With r2SCAN+U+rVV10 shifted to the HSE06 gap, we obtain for KNiRuBr6 (P312) a zero-frequency electronic refractive index of 2.01, a clamped-ion dielectric permittivity ε(∞) of 4.05, an index of refraction at 589 nm of 2.16, an optical birefringence (λ → ∞) of 0.132, a double refraction for 589 nm light of 0.280 and a photon energy hν at the 1 per micron onset of direct absorption of 2.03 eV.